Calculations on an O vacancy with 2 N in place of 2 O beside it near the interface of amorphous HfO2 on monolayer WS2 (within non-crystalline HfO2, 1.1 Å from interface no. 1) with HSE06+D3(BJ) (remark: one site in one model; the defect moves or rebonds away from this site; a lower structure may be missing; involves a charge at which two N have bonded as N2 or its anion; not checked against measurements) yield a passivation reaction energy (negative if exothermic) exchanging atoms with N2 molecules and O2 molecules (Fermi level at mid-gap of monolayer WS2) of 7.35 eV.